Simulation summary

Within HSE06, Pt substituting for Bi in Bi2CuO4 (P4/ncc) (1 in 8) (remark: not the ground state) is found to have a total spin magnetic moment of the cell of 3 μB and a maximum local spin moment of 0.661 μB.